Relaxed structures from a DFT study of these cases:
- an O vacancy with 2 N in place of 2 O beside it near the interface of amorphous HfO2 on monolayer WS2
- an O vacancy near the interface of amorphous HfO2 on monolayer WS2

They can include metastable forms and reference structures, such as a clean host or a free molecule. Learned potentials proposed many of the starting structures, and made any amorphous part.

A periodic cell (H8Hf46N2O93S32W16, charge +2), relaxed in HSE06+D3(BJ):
197
Lattice="12.6808 0 0 0 10.9819 0 0 0 19.6542" pbc="T T T"
S 7.766 1.27 1.507
S 10.988 1.268 1.536
S 6.182 4.019 1.532
S 9.389 4.008 1.51
S 12.576 4.007 1.536
S 10.98 6.749 1.504
S 1.469 6.758 1.546
S 7.774 6.761 1.515
S 9.385 9.509 1.525
S 12.582 9.518 1.517
S 1.464 1.274 1.568
S 4.604 1.276 1.56
S 3.032 4.014 1.584
S 4.595 6.779 1.585
S 3.051 9.52 1.556
S 6.19 9.511 1.554
W 9.363 0.36 3.047
W 9.373 5.848 3.049
W 10.988 8.585 3.046
W 12.562 0.343 3.101
W 3.037 0.356 3.123
W 6.202 0.359 3.094
W 1.452 3.099 3.128
W 4.625 3.103 3.114
W 7.79 3.106 3.053
W 10.971 3.111 3.074
W 3.034 5.846 3.125
W 6.208 5.848 3.089
W 12.556 5.84 3.078
W 1.462 8.588 3.089
W 4.622 8.601 3.122
W 7.787 8.585 3.071
S 7.797 1.288 4.613
S 10.927 1.264 4.596
S 6.234 4.018 4.632
S 9.372 4.026 4.607
S 12.534 4.029 4.646
S 7.807 6.762 4.618
S 10.95 6.76 4.594
S 9.394 9.49 4.572
S 12.555 9.481 4.617
S 1.446 1.263 4.679
S 4.629 1.272 4.664
S 3.047 4.019 4.682
S 1.44 6.761 4.651
S 4.638 6.759 4.66
S 3.029 9.498 4.665
S 6.227 9.511 4.654
H 8.795 9.947 6.684
H 11.464 7.3 6.832
H 8.9 3.48 7.095
O 11.804 2.426 7.244
O 11.695 10.526 7.218
O 8.899 10.659 7.319
Hf 10.501 1.04 7.383
H 6.312 5.532 7.375
O 12.216 7.436 7.419
O 6.732 6.391 7.534
O 3.292 6.71 7.572
O 5.332 4.043 7.738
N 1.512 4.338 7.748
O 8.806 2.942 7.894
O 1.775 9.966 8.02
O 4.146 9.993 7.953
N 2.295 3.107 8.142
Hf 3.558 4.823 8.154
O 4.972 1.336 8.258
Hf 2.853 0.75 8.411
Hf 12.563 9.293 8.443
Hf 6.547 2.773 8.648
O 11.37 4.756 8.591
Hf 0.32 5.873 8.629
O 7.361 9.036 8.59
Hf 3.186 8.325 8.652
Hf 5.9 10.482 8.734
Hf 0.211 2.975 8.77
O 1.259 7.647 9.146
O 7.402 0.846 9.186
O 10.335 0.717 9.34
O 0.89 1.163 9.339
Hf 7.13 7.062 9.291
O 9.13 6.373 9.379
O 10.628 8.835 9.414
Hf 9.011 10.015 9.397
O 5.104 7.834 9.51
Hf 9.57 4.374 9.644
O 7.415 4.503 9.611
O 3.599 5.315 10.129
O 3.08 0.327 10.312
O 0.907 4.274 10.3
O 0.356 9.756 10.399
O 5.906 2.642 10.526
O 11.321 3.09 10.493
O 12.196 6.558 10.464
O 5.709 10.628 10.675
O 3.005 8.318 10.793
O 8.416 8.502 10.838
O 8.638 2.743 10.913
Hf 10.179 7.325 10.935
O 6.429 6.289 11.141
O 8.792 10.953 11.248
Hf 1.082 0.54 11.252
Hf 10.274 1.552 11.264
Hf 4.511 6.912 11.312
Hf 0.815 8.004 11.264
Hf 7.036 1.128 11.381
O 10.244 5.274 11.378
Hf 2.705 4.116 11.62
Hf 6.74 4.247 11.604
Hf 12.187 4.763 11.77
Hf 3.998 10.215 11.82
O 1.8 2.328 12.132
O 1.475 5.654 12.111
O 11.566 8.28 12.12
O 11.983 0.793 12.213
O 4.791 4.408 12.311
O 5.171 8.611 12.412
O 2.051 10.287 12.495
Hf 8.21 9.326 12.746
O 4.532 0.654 12.99
O 6.848 2.49 12.976
O 8.132 4.746 13.038
O 9.248 7.424 12.986
O 1.435 7.98 13.121
O 7.073 10.919 13.108
O 9.752 1.754 13.23
O 3.708 6.637 13.244
O 12.303 3.616 13.401
O 9.887 9.886 13.511
O 2.705 4.122 13.702
O 12.116 6.188 13.678
Hf 1.745 6.191 14.123
Hf 10.995 8.022 14.074
Hf 11.1 0.436 14.157
Hf 1.296 2.633 14.221
O 5.979 6.054 14.247
Hf 8.513 3.087 14.273
Hf 5.027 7.881 14.329
Hf 5.864 0.953 14.421
Hf 8.025 6.35 14.417
O 7.173 8.383 14.374
Hf 1.559 9.536 14.443
Hf 4.589 4.594 14.501
O 12.198 9.685 14.511
O 1.699 0.608 14.704
O 3.508 9.147 14.862
O 4.747 2.577 15.106
Hf 11.518 4.854 15.249
O 9.97 6.264 15.168
O 12.408 1.803 15.37
O 10.162 3.328 15.438
O 0.888 4.622 15.378
O 7.487 1.851 15.492
O 7.788 4.595 15.511
O 1.247 7.633 15.454
O 3.341 5.85 15.565
O 5.686 10.34 15.606
O 10.13 0.619 15.828
O 9.955 8.777 15.887
O 2.225 2.663 16.139
O 5.205 7.885 16.372
O 11.942 6.556 16.538
O 7.817 7.01 16.483
O 5.25 4.568 16.604
Hf 7.026 8.968 16.619
O 1.606 9.735 16.692
Hf 1.258 0.781 16.768
Hf 3.849 9.551 16.877
Hf 11.192 2.13 17.071
Hf 4.212 2.52 17.093
O 8.046 10.592 17.132
O 11.784 4.107 17.203
Hf 10.129 7.187 17.151
O 3.319 0.596 17.303
Hf 7.18 5.132 17.338
Hf 0.773 7.781 17.341
O 12.028 0.185 17.425
Hf 1.187 4.043 17.35
Hf 10.217 10.247 17.376
Hf 7.726 1.62 17.475
Hf 3.759 6.029 17.517
O 3.022 7.962 17.838
O 5.785 1.624 17.886
O 1.591 5.973 17.926
O 0.526 2.258 18.047
O 11.558 8.528 17.986
O 7.807 3.491 18.12
O 3.22 4.041 18.076
O 5.605 9.577 18.135
O 9.704 1.319 18.208
O 9.123 5.723 18.246
O 8.901 8.595 18.258
O 5.652 6.116 18.528
H 5.769 10.472 18.463
H 9.497 4.95 18.677
H 5.816 6.802 19.178
H 8.804 8.504 19.208

A periodic cell (H8Hf46N2O93S32W16, charge +2), relaxed in HSE06+D3(BJ):
197
Lattice="12.6808 0 0 0 10.9819 0 0 0 19.6542" pbc="T T T"
S 4.506 1.393 1.546
S 7.673 1.386 1.506
S 10.885 1.388 1.538
S 6.088 4.125 1.523
S 9.29 4.115 1.513
S 12.469 4.115 1.532
S 1.364 6.873 1.525
S 7.68 6.876 1.499
S 10.876 6.861 1.493
S 2.949 9.637 1.534
S 6.094 9.633 1.539
S 9.284 9.633 1.513
S 12.477 9.64 1.502
S 1.361 1.389 1.557
S 2.929 4.125 1.567
S 4.5 6.891 1.553
W 9.266 0.475 3.049
W 9.271 5.96 3.04
W 10.887 8.702 3.03
W 2.936 0.471 3.105
W 6.103 0.475 3.085
W 12.461 0.46 3.094
W 1.353 3.213 3.119
W 4.522 3.219 3.101
W 7.69 3.218 3.055
W 10.87 3.224 3.082
W 2.936 5.963 3.098
W 6.108 5.963 3.068
W 12.457 5.955 3.065
W 1.361 8.704 3.068
W 4.523 8.715 3.095
W 7.687 8.701 3.054
S 7.694 1.397 4.614
S 10.83 1.374 4.606
S 6.126 4.14 4.622
S 9.269 4.144 4.61
S 12.44 4.147 4.643
S 1.347 6.878 4.629
S 4.538 6.876 4.633
S 7.701 6.879 4.601
S 10.847 6.874 4.575
S 2.933 9.61 4.641
S 6.123 9.622 4.637
S 9.293 9.599 4.562
S 12.458 9.596 4.599
S 1.35 1.376 4.667
S 4.525 1.388 4.651
S 2.945 4.143 4.665
H 11.372 7.686 6.652
H 8.797 9.959 6.712
H 8.873 3.482 7.129
O 11.639 10.568 7.228
O 11.793 2.411 7.309
H 6.328 5.505 7.341
O 12.114 7.673 7.265
Hf 10.441 1.083 7.428
O 8.823 10.663 7.367
O 6.825 6.32 7.504
O 3.318 6.706 7.508
O 5.293 4.036 7.796
O 8.789 2.907 7.903
N 1.38 4.554 7.904
O 1.81 9.959 7.944
N 2.189 3.311 7.994
O 4.199 9.914 7.97
O 4.954 1.31 8.215
Hf 3.543 4.858 8.204
Hf 2.901 0.649 8.393
Hf 0.1 6.036 8.366
Hf 12.587 9.406 8.464
O 11.305 4.748 8.567
Hf 3.196 8.27 8.631
O 7.38 8.957 8.624
Hf 5.99 10.472 8.624
Hf 6.53 2.772 8.691
Hf 0.222 3.039 8.809
O 1.206 7.682 9.028
O 7.369 0.865 9.227
O 1 1.182 9.305
Hf 7.134 6.962 9.296
O 10.317 0.669 9.373
O 9.151 6.344 9.403
Hf 9.031 9.955 9.439
O 5.091 7.608 9.474
O 10.673 8.812 9.452
O 7.4 4.497 9.62
Hf 9.573 4.341 9.687
O 3.603 5.207 10.198
O 3.118 0.229 10.276
O 12.285 6.426 10.38
O 0.445 9.735 10.434
O 11.245 3.075 10.46
O 5.875 2.614 10.559
O 0.979 3.743 10.641
O 5.719 10.453 10.559
O 3.021 8.239 10.753
O 8.625 2.772 10.946
O 8.469 8.455 10.873
Hf 10.209 7.271 10.95
O 6.464 6.233 11.199
Hf 0.862 7.902 11.212
Hf 1.141 0.553 11.255
Hf 10.22 1.538 11.273
Hf 4.536 6.811 11.311
O 8.725 10.932 11.255
Hf 6.864 1.011 11.434
O 10.293 5.249 11.404
Hf 6.796 4.182 11.645
Hf 2.745 3.998 11.705
Hf 12.25 4.684 11.79
Hf 4.039 10.148 11.787
O 1.514 5.614 12.07
O 11.646 8.162 12.097
O 12.015 0.801 12.166
O 2.035 2.131 12.333
O 4.861 4.336 12.386
O 5.174 8.551 12.405
O 2.15 10.304 12.519
O 4.867 0.675 12.718
Hf 8.281 9.29 12.768
O 6.911 2.445 13.01
O 9.313 7.384 13.013
O 8.188 4.709 13.07
O 1.491 7.951 13.08
O 7.18 10.866 13.203
O 9.799 1.722 13.251
O 3.749 6.57 13.264
O 12.391 3.554 13.422
O 9.992 9.842 13.463
O 12.191 6.133 13.706
O 2.723 4.114 13.752
Hf 11.17 0.409 14.136
Hf 1.775 6.151 14.11
Hf 11.068 7.972 14.072
Hf 1.377 2.56 14.279
Hf 8.562 3.047 14.289
O 6.029 6.006 14.292
Hf 5.066 7.823 14.327
Hf 5.932 0.935 14.443
Hf 8.078 6.311 14.438
O 7.212 8.337 14.379
Hf 1.617 9.491 14.432
Hf 4.629 4.557 14.528
O 12.263 9.651 14.486
O 1.787 0.542 14.771
O 3.563 9.11 14.861
O 4.745 2.504 15.106
O 10.029 6.212 15.18
Hf 11.578 4.802 15.273
O 12.469 1.73 15.384
O 0.94 4.583 15.425
O 1.281 7.595 15.44
O 7.515 1.816 15.514
O 10.221 3.272 15.45
O 7.85 4.554 15.538
O 3.385 5.823 15.59
O 5.708 10.328 15.614
O 10.193 0.557 15.81
O 10.022 8.725 15.87
O 2.271 2.607 16.192
O 5.254 7.858 16.367
O 7.867 6.974 16.497
O 5.295 4.493 16.623
O 11.997 6.496 16.559
Hf 7.064 8.928 16.607
O 1.653 9.672 16.711
Hf 1.306 0.714 16.811
Hf 3.894 9.504 16.884
Hf 11.239 2.076 17.074
Hf 4.252 2.467 17.119
O 8.091 10.55 17.114
O 11.821 4.053 17.227
Hf 10.183 7.141 17.153
Hf 0.823 7.731 17.342
O 12.07 0.13 17.448
O 3.361 0.539 17.352
Hf 1.224 3.996 17.386
Hf 7.225 5.089 17.354
Hf 10.264 10.198 17.361
Hf 7.763 1.573 17.499
Hf 3.794 5.976 17.538
O 3.074 7.91 17.846
O 5.826 1.569 17.914
O 1.638 5.926 17.957
O 11.615 8.481 17.981
O 0.556 2.206 18.072
O 7.843 3.447 18.14
O 3.266 3.989 18.105
O 5.656 9.53 18.136
O 9.743 1.268 18.2
O 9.168 5.683 18.253
O 8.968 8.561 18.257
O 5.692 6.085 18.533
H 5.815 10.425 18.465
H 9.547 4.911 18.681
H 5.862 6.799 19.152
H 8.866 8.469 19.206

A periodic cell (H8Hf46N2O93S32W16, charge +1, net moment 1 μB), relaxed in HSE06+D3(BJ):
197
Lattice="12.6808 0 0 0 10.9819 0 0 0 19.6542" pbc="T T T"
S 7.727 1.46 1.515
S 10.934 1.466 1.536
S 6.142 4.199 1.537
S 9.34 4.184 1.518
S 12.525 4.189 1.533
S 1.424 6.946 1.525
S 7.727 6.945 1.504
S 10.928 6.931 1.488
S 3.007 9.714 1.534
S 6.149 9.711 1.542
S 9.338 9.712 1.51
S 12.53 9.715 1.494
S 1.419 1.467 1.555
S 4.564 1.471 1.555
S 2.991 4.203 1.577
S 4.558 6.965 1.562
W 9.324 6.032 3.04
W 10.942 8.774 3.025
W 2.991 0.547 3.108
W 6.158 0.549 3.093
W 12.512 0.537 3.086
W 9.323 0.551 3.055
W 1.409 3.288 3.12
W 4.579 3.293 3.115
W 7.744 3.29 3.066
W 10.924 3.298 3.084
W 2.991 6.041 3.108
W 6.161 6.037 3.081
W 12.511 6.032 3.061
W 1.415 8.782 3.063
W 4.579 8.79 3.098
W 7.743 8.775 3.054
S 7.75 1.466 4.624
S 10.892 1.453 4.613
S 6.181 4.214 4.636
S 9.326 4.218 4.615
S 12.496 4.226 4.641
S 10.901 6.944 4.572
S 1.395 6.961 4.631
S 4.59 6.957 4.647
S 7.759 6.954 4.609
S 2.984 9.685 4.641
S 6.181 9.692 4.64
S 9.351 9.67 4.559
S 12.511 9.676 4.591
S 1.398 1.448 4.663
S 4.579 1.458 4.661
S 2.997 4.218 4.675
H 11.256 8.155 6.671
H 8.977 10.029 6.696
H 8.876 3.446 7.162
O 12.035 7.957 7.192
O 11.768 10.725 7.175
O 11.917 2.572 7.358
H 6.217 5.398 7.428
O 9.036 10.705 7.374
Hf 10.571 1.204 7.496
O 6.686 6.245 7.523
O 3.453 6.555 7.614
O 5.292 3.894 7.809
O 8.789 2.818 7.894
O 4.267 9.789 7.859
O 1.889 9.909 7.875
N 2.638 2.62 8.035
N 1.202 4.94 7.976
O 5.153 1.091 8.227
Hf 3.447 4.606 8.167
O 10.846 5.008 8.316
Hf 12.349 6.244 8.316
Hf 3.077 0.624 8.362
Hf 3.136 8.218 8.54
Hf 0.012 9.617 8.5
Hf 0.713 2.91 8.626
O 7.498 8.901 8.553
Hf 6.549 2.61 8.652
Hf 5.957 10.205 8.815
O 1.074 7.734 8.961
O 7.462 0.656 9.259
O 0.833 0.943 9.277
Hf 7.079 6.955 9.264
O 10.43 0.666 9.409
Hf 9.073 9.984 9.426
O 9.01 6.385 9.507
O 5.162 7.928 9.531
O 10.676 8.774 9.475
O 7.395 4.398 9.606
Hf 9.508 4.372 9.668
O 3.606 5.11 10.15
O 3.137 0.24 10.312
O 12.194 6.373 10.346
O 11.177 3.171 10.447
O 5.915 2.501 10.531
O 1.011 3.645 10.511
O 0.417 9.698 10.52
O 2.92 8.122 10.646
O 5.766 10.505 10.751
O 8.416 8.507 10.909
O 8.579 2.649 10.967
Hf 10.132 7.29 10.985
O 6.338 6.156 11.104
Hf 1.147 0.515 11.242
Hf 4.45 6.853 11.233
Hf 0.808 7.841 11.158
Hf 10.3 1.56 11.275
O 8.876 10.914 11.311
Hf 7.085 1.024 11.405
O 10.25 5.263 11.415
Hf 6.734 4.122 11.608
Hf 2.749 3.956 11.691
Hf 12.202 4.6 11.681
Hf 4.032 10.19 11.858
O 1.443 5.525 12.015
O 11.614 8.107 12.122
O 12.036 0.809 12.21
O 1.998 2.118 12.324
O 4.824 4.147 12.396
O 5.061 8.497 12.422
O 2.108 10.248 12.513
Hf 8.254 9.278 12.79
O 4.591 0.613 13.005
O 6.885 2.394 13.021
O 8.129 4.675 13.043
O 9.26 7.368 13.03
O 1.485 7.896 13.028
O 3.71 6.453 13.138
O 7.11 10.842 13.167
O 9.797 1.708 13.262
O 12.352 3.549 13.376
O 9.962 9.805 13.512
O 12.178 6.127 13.74
O 2.678 4.082 13.752
Hf 11.141 0.369 14.143
Hf 1.716 6.104 14.056
Hf 11.041 7.93 14.087
O 5.991 5.929 14.24
Hf 1.325 2.529 14.253
Hf 8.533 3.022 14.281
Hf 4.968 7.702 14.31
Hf 5.902 0.901 14.45
Hf 8.029 6.277 14.423
O 7.128 8.294 14.364
Hf 1.588 9.446 14.393
Hf 4.595 4.482 14.494
O 12.236 9.6 14.505
O 1.718 0.504 14.753
O 3.53 9.062 14.856
O 4.746 2.487 15.144
O 9.984 6.18 15.174
Hf 11.546 4.78 15.256
O 12.424 1.721 15.379
O 0.909 4.55 15.411
O 1.267 7.556 15.407
O 7.514 1.796 15.53
O 10.186 3.255 15.455
O 7.816 4.529 15.531
O 3.408 5.875 15.505
O 5.682 10.319 15.669
O 10.163 0.528 15.821
O 9.961 8.698 15.89
O 2.238 2.571 16.17
O 5.215 7.812 16.349
O 11.96 6.484 16.531
O 7.823 6.947 16.488
O 5.257 4.496 16.613
Hf 7.017 8.899 16.579
O 1.628 9.642 16.695
Hf 1.268 0.681 16.789
Hf 3.867 9.481 16.865
Hf 11.205 2.056 17.069
Hf 4.218 2.433 17.125
O 8.054 10.507 17.15
O 11.792 4.038 17.223
Hf 10.149 7.112 17.151
O 3.325 0.511 17.348
Hf 7.182 5.065 17.343
Hf 0.801 7.71 17.305
O 12.04 0.106 17.444
Hf 1.195 3.964 17.365
Hf 10.232 10.168 17.373
Hf 7.732 1.544 17.505
Hf 3.775 5.967 17.484
O 3.048 7.889 17.833
O 5.794 1.558 17.931
O 1.617 5.904 17.907
O 11.599 8.454 17.968
O 0.526 2.18 18.06
O 7.806 3.427 18.137
O 3.233 3.975 18.076
O 5.625 9.431 18.15
O 9.714 1.249 18.207
O 9.126 5.661 18.254
O 8.968 8.521 18.289
O 5.648 6.078 18.53
H 5.808 10.299 18.528
H 9.498 4.879 18.669
H 5.807 6.851 19.075
H 8.861 8.382 19.231

A periodic cell (H8Hf46N2O93S32W16, charge +1, net moment 1 μB), relaxed in HSE06+D3(BJ):
197
Lattice="12.6808 0 0 0 10.9819 0 0 0 19.6542" pbc="T T T"
S 7.664 1.321 1.508
S 10.877 1.324 1.53
S 6.08 4.066 1.529
S 9.278 4.056 1.508
S 12.466 4.056 1.523
S 1.366 6.809 1.529
S 7.668 6.811 1.508
S 10.87 6.799 1.491
S 2.947 9.571 1.54
S 6.086 9.563 1.548
S 9.274 9.566 1.52
S 12.472 9.575 1.5
S 1.36 1.324 1.552
S 4.503 1.326 1.552
S 2.929 4.064 1.571
S 4.494 6.824 1.566
W 9.261 0.413 3.049
W 9.265 5.897 3.04
W 10.883 8.638 3.031
W 2.931 0.406 3.109
W 6.098 0.408 3.091
W 12.455 0.4 3.087
W 1.346 3.15 3.112
W 4.519 3.153 3.107
W 7.683 3.155 3.055
W 10.865 3.164 3.069
W 2.93 5.898 3.111
W 6.101 5.898 3.082
W 12.451 5.893 3.062
W 1.356 8.642 3.07
W 4.517 8.648 3.107
W 7.68 8.635 3.063
S 7.691 1.333 4.615
S 10.829 1.322 4.595
S 6.122 4.07 4.631
S 9.268 4.078 4.605
S 12.432 4.083 4.634
S 1.337 6.816 4.633
S 7.699 6.812 4.612
S 10.843 6.807 4.577
S 2.923 9.547 4.65
S 9.29 9.537 4.564
S 12.451 9.542 4.594
S 6.119 9.555 4.646
S 1.34 1.315 4.664
S 4.52 1.32 4.657
S 2.935 4.068 4.67
S 4.529 6.811 4.652
H 11.369 7.878 6.611
H 8.81 9.962 6.707
H 8.818 3.464 7.112
O 12.143 7.819 7.176
O 11.716 10.683 7.15
O 11.78 2.517 7.275
O 8.943 10.674 7.335
Hf 10.47 1.135 7.421
H 6.115 5.495 7.453
O 6.621 6.318 7.559
O 3.399 6.727 7.691
O 5.167 3.98 7.84
O 8.738 2.881 7.879
O 4.221 9.964 7.916
N 1.272 4.708 8.016
O 1.837 10.067 7.99
O 5.102 1.225 8.267
Hf 3.357 4.805 8.328
Hf 12.665 6.192 8.373
Hf 12.64 9.534 8.424
O 11.206 4.855 8.531
Hf 3.049 0.805 8.566
Hf 6.485 2.731 8.65
Hf 3.168 8.387 8.646
O 7.465 8.958 8.565
Hf 0.121 3.186 8.821
Hf 5.931 10.282 8.855
O 1.156 7.793 9.018
O 1.002 1.348 9.241
O 7.428 0.721 9.262
Hf 7.12 7.002 9.285
O 10.385 0.692 9.358
N 3.085 2.867 9.412
O 9.104 6.407 9.393
O 10.67 8.823 9.419
Hf 9.049 10.009 9.414
O 7.403 4.5 9.608
O 5.187 8.055 9.568
Hf 9.532 4.387 9.684
O 3.575 5.449 10.231
O 3.088 0.112 10.352
O 11.187 3.126 10.361
O 12.253 6.506 10.397
O 0.372 9.836 10.411
O 5.946 2.596 10.546
O 0.863 3.743 10.69
O 2.966 8.285 10.761
O 5.7 10.622 10.781
O 8.62 2.738 10.95
Hf 10.191 7.333 10.929
O 8.446 8.52 10.881
O 6.397 6.262 11.123
Hf 1.137 0.621 11.211
Hf 0.827 8.013 11.198
Hf 10.281 1.566 11.259
Hf 4.497 6.957 11.298
O 8.857 10.95 11.29
Hf 7.068 1.087 11.397
O 10.269 5.3 11.38
Hf 2.765 3.926 11.494
Hf 6.764 4.21 11.619
Hf 12.247 4.78 11.838
Hf 3.998 10.2 11.947
O 1.503 5.611 12.037
O 11.607 8.235 12.106
O 12.019 0.849 12.173
O 2 2.119 12.327
O 4.867 4.28 12.355
O 5.166 8.605 12.473
O 2.018 10.294 12.508
Hf 8.264 9.317 12.779
O 6.9 2.452 13.017
O 8.17 4.726 13.049
O 9.286 7.414 13.01
O 4.552 0.653 13.071
O 1.468 7.951 13.067
O 7.114 10.891 13.147
O 9.802 1.753 13.244
O 3.756 6.591 13.206
O 12.352 3.579 13.431
O 9.957 9.87 13.515
O 2.733 4.104 13.679
O 12.164 6.152 13.672
Hf 1.796 6.142 14.042
Hf 11.167 0.437 14.137
Hf 11.042 7.998 14.072
Hf 1.382 2.589 14.238
Hf 8.554 3.068 14.283
O 6.025 5.995 14.254
Hf 5.044 7.795 14.347
Hf 8.064 6.324 14.428
O 7.195 8.352 14.391
Hf 1.591 9.497 14.424
Hf 5.922 0.937 14.453
Hf 4.615 4.527 14.455
O 12.239 9.663 14.507
O 1.761 0.553 14.767
O 3.552 9.121 14.848
O 4.793 2.549 15.138
O 10.019 6.227 15.165
Hf 11.579 4.815 15.251
O 12.464 1.759 15.379
O 0.95 4.607 15.39
O 1.293 7.589 15.414
O 7.542 1.839 15.529
O 10.214 3.295 15.454
O 7.85 4.574 15.534
O 3.42 5.857 15.526
O 5.72 10.334 15.653
O 10.195 0.576 15.815
O 9.994 8.74 15.878
O 2.287 2.628 16.166
O 5.246 7.856 16.382
O 11.989 6.522 16.526
O 7.857 6.987 16.496
O 5.297 4.535 16.628
Hf 7.062 8.947 16.611
O 1.649 9.689 16.701
Hf 1.309 0.736 16.789
Hf 3.892 9.532 16.868
Hf 11.245 2.1 17.065
Hf 4.261 2.5 17.117
Hf 10.178 7.151 17.143
O 8.093 10.564 17.143
O 11.833 4.08 17.209
O 3.363 0.56 17.34
Hf 1.238 4.017 17.349
Hf 7.211 5.108 17.345
Hf 0.83 7.747 17.304
O 12.072 0.154 17.45
Hf 10.269 10.214 17.358
Hf 7.768 1.597 17.502
Hf 3.812 6.008 17.489
O 3.074 7.935 17.83
O 5.827 1.593 17.922
O 1.647 5.947 17.915
O 11.614 8.495 17.965
O 0.568 2.235 18.056
O 3.269 4.024 18.088
O 5.649 9.531 18.149
O 9.749 1.3 18.202
O 7.832 3.473 18.151
O 9.171 5.697 18.253
O 8.972 8.566 18.262
O 5.688 6.122 18.54
H 5.814 10.429 18.468
H 9.543 4.908 18.653
H 5.855 6.892 19.088
H 8.88 8.473 19.212

A periodic cell (H8Hf46N2O93S32W16), relaxed in HSE06+D3(BJ):
197
Lattice="12.6808 0 0 0 10.9819 0 0 0 19.6542" pbc="T T T"
S 7.739 1.482 1.518
S 10.947 1.487 1.534
S 6.155 4.222 1.542
S 9.352 4.207 1.522
S 12.539 4.211 1.535
S 1.437 6.966 1.53
S 7.742 6.966 1.51
S 10.943 6.952 1.494
S 3.021 9.735 1.537
S 6.163 9.732 1.545
S 9.352 9.732 1.513
S 12.545 9.734 1.497
S 1.433 1.489 1.558
S 4.577 1.493 1.558
S 3.004 4.226 1.582
S 4.573 6.985 1.566
W 9.339 6.054 3.046
W 10.957 8.795 3.029
W 3.005 0.569 3.111
W 6.171 0.571 3.096
W 9.337 0.573 3.055
W 12.525 0.558 3.087
W 1.42 3.31 3.124
W 4.591 3.315 3.119
W 7.757 3.312 3.07
W 10.938 3.317 3.084
W 3.005 6.063 3.113
W 6.175 6.059 3.087
W 12.525 6.051 3.068
W 1.429 8.802 3.067
W 4.593 8.811 3.101
W 7.758 8.797 3.058
S 7.765 1.487 4.625
S 10.905 1.473 4.613
S 6.194 4.235 4.642
S 9.342 4.238 4.618
S 12.506 4.242 4.646
S 1.41 6.981 4.637
S 7.773 6.977 4.615
S 10.917 6.966 4.579
S 2.999 9.707 4.644
S 6.195 9.715 4.643
S 9.367 9.693 4.562
S 12.526 9.698 4.595
S 1.409 1.469 4.666
S 4.592 1.48 4.664
S 3.009 4.238 4.68
S 4.604 6.978 4.652
H 11.354 8.13 6.675
H 9.015 10.013 6.717
H 8.873 3.473 7.157
O 12.144 7.958 7.187
O 11.684 10.688 7.158
O 11.891 2.536 7.326
H 6.172 5.418 7.423
O 8.967 10.703 7.382
Hf 10.536 1.201 7.515
O 6.712 6.228 7.5
O 3.421 6.603 7.547
O 5.243 3.949 7.819
O 1.909 9.912 7.81
O 8.765 2.846 7.886
O 4.288 9.793 7.9
N 2.643 2.616 8.038
N 1.203 4.923 8.033
O 5.156 1.133 8.171
Hf 3.316 4.667 8.162
Hf 3.051 0.647 8.35
Hf 12.462 6.217 8.346
O 10.896 5.005 8.377
Hf 3.15 8.222 8.545
Hf 0.046 9.666 8.479
Hf 6.494 2.684 8.631
Hf 0.709 2.992 8.557
O 7.471 8.888 8.597
Hf 5.995 10.287 8.764
O 1.1 7.793 9.008
O 0.812 0.903 9.196
O 7.461 0.704 9.266
Hf 7.058 6.914 9.266
O 10.411 0.658 9.421
Hf 9.077 9.959 9.44
O 9.009 6.393 9.512
O 5.116 7.775 9.511
O 10.672 8.767 9.472
O 7.381 4.435 9.613
Hf 9.521 4.388 9.662
O 3.572 5.122 10.17
O 3.111 0.292 10.307
O 12.241 6.385 10.404
O 5.886 2.523 10.524
O 11.145 3.161 10.453
O 0.381 9.753 10.515
O 0.994 3.459 10.579
O 2.945 8.184 10.682
O 5.725 10.504 10.696
O 8.441 8.501 10.925
O 8.547 2.66 10.99
Hf 10.157 7.281 10.978
Hf 1.123 0.589 11.186
O 6.342 6.154 11.152
Hf 4.434 6.812 11.233
Hf 0.802 7.915 11.156
Hf 10.268 1.564 11.28
O 8.851 10.913 11.31
Hf 7.05 1.024 11.38
O 10.265 5.261 11.415
Hf 6.738 4.122 11.61
Hf 2.75 3.904 11.691
Hf 12.223 4.57 11.661
Hf 3.98 10.156 11.809
O 1.46 5.45 12.028
O 11.61 8.143 12.134
O 12.018 0.834 12.207
O 2.039 2.069 12.391
O 4.824 4.16 12.406
O 5.063 8.498 12.404
O 2.053 10.251 12.479
Hf 8.26 9.281 12.788
O 4.567 0.557 12.991
O 6.862 2.383 13.023
O 9.267 7.363 13.042
O 1.496 7.87 13.023
O 8.128 4.667 13.057
O 7.088 10.831 13.14
O 3.717 6.455 13.189
O 9.78 1.697 13.273
O 12.346 3.549 13.39
O 9.959 9.812 13.525
O 2.686 4.061 13.76
O 12.182 6.132 13.751
Hf 11.144 0.369 14.136
Hf 1.719 6.082 14.055
Hf 11.044 7.925 14.086
Hf 1.331 2.516 14.263
Hf 8.52 3.006 14.282
O 5.991 5.941 14.272
Hf 4.985 7.729 14.287
Hf 5.875 0.888 14.418
Hf 8.033 6.271 14.427
O 7.141 8.297 14.368
Hf 1.586 9.441 14.37
Hf 4.592 4.487 14.499
O 12.239 9.599 14.51
O 1.726 0.486 14.771
O 3.523 9.056 14.852
O 4.74 2.48 15.142
Hf 11.546 4.763 15.244
O 9.984 6.166 15.184
O 12.425 1.702 15.385
O 0.905 4.532 15.417
O 1.272 7.548 15.403
O 7.502 1.775 15.526
O 10.179 3.241 15.455
O 7.814 4.52 15.539
O 3.371 5.811 15.546
O 5.681 10.309 15.656
O 10.166 0.514 15.824
O 9.97 8.686 15.897
O 2.239 2.554 16.183
O 5.21 7.811 16.338
O 11.966 6.462 16.537
O 7.823 6.945 16.498
O 5.259 4.475 16.634
Hf 7.007 8.894 16.567
O 1.631 9.626 16.709
Hf 1.269 0.662 16.796
Hf 3.858 9.461 16.86
Hf 11.202 2.042 17.068
Hf 4.219 2.419 17.124
O 11.786 4.021 17.221
Hf 10.159 7.098 17.153
O 8.053 10.487 17.164
Hf 7.182 5.056 17.346
Hf 0.808 7.691 17.3
O 3.327 0.495 17.354
Hf 1.19 3.95 17.368
Hf 10.237 10.154 17.374
O 12.039 0.093 17.457
Hf 7.729 1.529 17.495
Hf 3.767 5.936 17.5
O 3.049 7.866 17.836
O 5.795 1.541 17.936
O 1.612 5.882 17.93
O 11.617 8.44 17.968
O 0.522 2.167 18.067
O 7.801 3.413 18.138
O 3.23 3.949 18.094
O 5.617 9.425 18.146
O 9.709 1.241 18.207
O 9.132 5.647 18.257
O 9.003 8.509 18.312
O 5.651 6.082 18.534
H 5.799 10.299 18.513
H 9.506 4.856 18.652
H 5.809 6.882 19.04
H 8.912 8.36 19.253
